First-principles data

rhombohedral TiCrSiN(11-20) surface (R3m), 7.2 Å thick film | PBEsol (remark: doubtful) | E<sub>surf</sub>: 2.0 J/m²